Computed values

Task: estimate the DFT-PBEsol result for the (010) surface of Sr2AlGeP (space group P21/m) (4.2 Å film).
Answer: surface energy 0.59 J/m²

Task: estimate the DFT-HSE06 result for Co3Rh (311) (space group Pm-3m) (6.5 Å thick film) (remark: doubtful: it includes the strain energy of another functional's geometry).
Answer: surface energy 1.98 J/m²

Task: estimate the DFT-HSE06 result for AuKSe (100) (space group Cmcm) (9.7 Å thick film).
Answer: surface energy 0.17 J/m²

Q: What does PET-MAD-S 1.6 (machine-learned potential) give for MoTa2O6 (001) (space group P42/mnm) (17.0 Å thick film)?
A: The surface energy is 2.37 J/m².

Task: estimate the SevenNet-l3i5 (machine-learned potential) result for MnMo5Nb6 (001) (space group Immm) (20.2 Å thick film).
Answer: surface energy 2.18 J/m²

Q: What does SevenNet-0 (machine-learned potential) give for TiZr2GeO8 (010) (space group Imm2) (9.9 Å thick film)?
A: The surface energy is 0.65 J/m².

Task: estimate the DFT-PBEsol result for VTi2Zr2N5 (110) (space group I4mm) (6.5 Å thick film).
Answer: surface energy 1.32 J/m²

Task: estimate the DFT-HSE06 result for the (0001) surface of Sc6Sn2O (space group P-3m1) (20.4 Å film) (remark: doubtful: it includes the strain energy of another functional's geometry).
Answer: surface energy 1.24 J/m²

Task: estimate the DFT-PBEsol result for HgP2 (100) (space group Pna21) (19.6 Å thick film).
Answer: surface energy 0.40 J/m²

Task: estimate the DFT-PBEsol result for the (001) surface of CoPd2 (space group Immm) (12.1 Å film).
Answer: surface energy 2.08 J/m²

Task: estimate the optB88-vdW result for Al3In2P5 (11-20) (space group R3m) (8.0 Å thick film) (remark: doubtful: it includes the strain energy of another functional's geometry).
Answer: surface energy 0.87 J/m²

Task: estimate the DFT (LDA) result for HgCs2ClBr3 (100) (space group Immm) (10.9 Å thick film) (remark: doubtful: it includes the strain energy of another functional's geometry).
Answer: surface energy 0.19 J/m²

Task: estimate the DFT-PBEsol result for the (110) surface of ScZrRuIr (space group F-43m) (4.5 Å film).
Answer: surface energy 2.01 J/m²

Task: estimate the DFT-r2SCAN result for the (110) surface of Sc3BC3 (space group P4/mmm) (4.7 Å film).
Answer: surface energy 1.25 J/m²

Q: What does WC give for VTiO4 (110) (space group Pmma) (5.3 Å thick film) (remark: doubtful: it includes the strain energy of another functional's geometry)?
A: The surface energy is 1.05 J/m².

Q: What does PBEsol+SOC give for CoScH3 (100) (space group Cmcm) (3.4 Å thick film)?
A: The surface energy is 1.56 J/m².

Q: What does DFT (LDA) give for Al6Ga2Co (110) (space group Immm) (13.5 Å thick film) (remark: doubtful: it includes the strain energy of another functional's geometry)?
A: The surface energy is 1.07 J/m².

Q: What does r2SCAN+rVV10+SOC give for HgCdMgS3 (010) (space group Imm2) (4.1 Å thick film) (remark: doubtful: it includes the strain energy of another functional's geometry)?
A: The surface energy is 0.48 J/m².

Task: estimate the DFT-r2SCAN result for VTi2C (11-20) (space group P63/mmc) (7.3 Å thick film).
Answer: surface energy 2.19 J/m²

Q: What does DFT-PBEsol give for the (001) surface of NdP5 (space group P21/m) (10.4 Å film) (remark: doubtful: the result may owe much to the strain of another method's geometry)?
A: The surface energy is 0.97 J/m².

Q: What does DFT-HSE06 give for Ga2Zn2Ag7 (010) (space group Imm2) (11.7 Å thick film) (remark: doubtful: it includes the strain energy of another functional's geometry)?
A: The surface energy is 0.79 J/m².

Task: estimate the DFT-PBEsol result for ReTl2Cl2Br4 (001) (space group C2/m) (11.8 Å thick film) (remark: not the ground state).
Answer: surface energy 0.07 J/m²

Task: estimate the r2SCAN+SOC result for Ru2CeP2 (100) (space group I4/mmm) (8.0 Å thick film) (remark: doubtful: it includes the strain energy of another functional's geometry).
Answer: surface energy 1.57 J/m²

Task: estimate the r2SCAN+D3(BJ) result for the (11-20) surface of HfNbWC3 (space group P3m1) (6.3 Å film).
Answer: surface energy 3.50 J/m²